Simulation summary

O(2×2)/Ru(0001) surface with hcp-site O at 1/4 ML coverage, surface Ru atom (bonded to 9 Ru, and to S of the adsorbate; 1.2 Å below the adsorbate-free surface's top heavy atom) beside intact adsorbed H2S, surface coverage 0.99 nm⁻² / r2SCAN+rVV10 / Ru-Ru bond length (min): 2.59 angstrom / longest Ru-Ru bond distance: 2.72 angstrom / interatomic distance of the Ru-S bond (substrate to adsorbate): 2.39 angstrom